Simulation summary

Crystal	Space group	System	Method	Remark	Hole effective mass (harmonic mean over directions) [m_e]
SnSiO4	I-4	keeping the GeSiO4 lattice	r²SCAN	doubtful	3.115